1. LaIrCuAl5 (No. 44): r2SCAN average Bader charge of La 1.49 e, average Bader charge of Ir -4.69 e, average Bader charge of Cu -2.80 e, average Bader charge of Al 1.20 e
2. Tl2MgGeCl6 (R-3): r2SCAN+rVV10 average Bader charge of Tl 0.79 e, average Bader charge of Mg 1.74 e, average Bader charge of Ge 1.23 e, average Bader charge of Cl -0.76 e